HfN2Ta (P-6m2) by PET-OMAD-S (machine-learned potential) → formation energy -1.61 eV atom⁻¹
N3Sc2Y (P4/mmm) by DFT-PBEsol (remark: doubtful: it includes the strain energy of another functional's geometry) → formation energy -1.93 eV atom⁻¹
WS2 (tungsten(IV) sulfide), atomically thin sheet by PET-OMat-S (machine-learned potential) → formation energy -0.66 eV atom⁻¹
SSe3Sn2 (P-3m1), P-3m1 ordering, 25% unlike pairs by PET-OMat-S (machine-learned potential) (remark: doubtful: it includes the strain energy of another functional's geometry) → formation energy -0.32 eV atom⁻¹
HfGeO4 (hafnium germanate) (Pmn2_1) by DFT-r2SCAN (remark: doubtful: it includes the strain energy of another functional's geometry) → formation energy -2.82 eV atom⁻¹
CaCdI4 (P2/m) by PET-OMat-S+D3(BJ) (machine-learned potential) → formation energy -1.40 eV atom⁻¹
CdKSb (P4/nmm) by PET-OMAD-S (machine-learned potential) → formation energy -0.40 eV atom⁻¹
K2LuAgI6 (Fm-3m) by DFT-PBEsol → formation energy -1.29 eV atom⁻¹
Li2Zn2GaSb (R3m) by MACE-MPA-0 (machine-learned potential) → formation energy -0.24 eV atom⁻¹
IrNi3Sn4 (R3m) by DFT-r2SCAN (remark: doubtful: it includes the strain energy of another functional's geometry) → formation energy -0.08 eV atom⁻¹
PtNi3GeSi3 (Pm) by BLYP → formation energy -0.28 eV atom⁻¹
Ge2Ni5Ru2Si2 (P3m1) by MACE-MPA-0 (machine-learned potential) → formation energy -0.27 eV atom⁻¹